DFT results

In experiments on GeSe2 (amorphous), the optical gap is 2.2 eV (optical absorption). According to HSE06 hybrid DFT, GeSe$_2$ (germanium diselenide) (space group #137) has a theoretical electronic band gap of 1.0 eV.
At the DFT (PBE) level, Mn2SSe (space group P-6m2) (+1% uniaxial strain along [1-100]) shows an average band velocity magnitude at E$_F$ of 2.920 10⁵ m/s and a largest on-site spin moment of 3.593 Bohr magnetons.
Experimentally, SiO2 (amorphous, fused silica) has a band gap of 8.7 eV. According to DFT (PBE), alpha-cristobalite silica has a theoretical electronic band gap of 6.1 eV.
According to LDA+SOC, ThAl$_2$ (space group #191) (+2.4% uniaxial strain parallel to [0001]) has a theoretical electronic band gap of 0.0 eV.